Task: estimate the rev-vdW-DF2 result for a two-dimensional structure of 3R-tungsten disulphide (2 layers).
Answer: cleavage energy 0.40 J/m2

Q: What does PET-OMat-S+D3(BJ) (machine-learned potential) give for a two-dimensional structure of BiSbSeTe2 in C2/m (1 layer)?
A: The cleavage energy is 0.39 J/m2.

Task: estimate the rVV10 result for a two-dimensional structure of 2H-tungsten telluride (3 layers).
Answer: cleavage energy 0.48 J/m2

Q: What does PET-OMAD-S+D3(BJ) (machine-learned potential) give for a two-dimensional structure of bismuth telluride iodide in P3m1 (1 layer)?
A: The cleavage energy is 0.49 J/m2.

Q: What does PET-OMAD-S+D3(BJ) (machine-learned potential) give for a sheet of As2O3 in P21/c (1 layer) (remark: doubtful)?
A: The cleavage energy is 0.43 J/m2.

Q: What does DFT (LDA) give for a sheet of WSeTe in R3m (1 layer)?
A: The cleavage energy is 0.23 J/m2.

Task: estimate the PBE+D3(BJ) result for a two-dimensional structure of SnCuO2 in P4mm (2 layers).
Answer: cleavage energy 0.39 J/m2

Q: What does r2SCAN+rVV10 give for a two-dimensional structure of boron monoarsenide in P6_3/mmc (3 layers)?
A: The cleavage energy is 0.34 J/m2.

Q: What does DFT (LDA) give for a two-dimensional structure of gallium monosulfide in P-6m2 (4 layers)?
A: The cleavage energy is 0.17 J/m2.

Task: estimate the PBE+D3(BJ) result for a two-dimensional structure of In2SeS in Cm (1 layer).
Answer: cleavage energy 0.29 J/m2

Task: estimate the PBE+D3(BJ) result for a sheet of WSSe in P-3m1 (3 layers).
Answer: cleavage energy 0.60 J/m2

Q: What does DFT (LDA) give for a two-dimensional structure of SnPbO2 in P4mm (3 layers)?
A: The cleavage energy is 0.85 J/m2.

Q: What does PBE+D3(BJ) give for a two-dimensional structure of 1T-hafnium disulphide in P-3m1 (2 layers)?
A: The cleavage energy is 0.42 J/m2.

Task: estimate the PBE+D3(BJ) result for a two-dimensional structure of 1T'-molybdenum(IV) telluride (1 layer).
Answer: cleavage energy 0.59 J/m2

Q: What does PBE+D3(BJ) give for a sheet of ZrTe5 in Cmcm (1 layer)?
A: The cleavage energy is 0.37 J/m2.

Q: What does MACE-MPA-0+D3(BJ) (machine-learned potential) give for a two-dimensional structure of SnGeSe4 in C2/m (2 layers)?
A: The cleavage energy is 0.40 J/m2.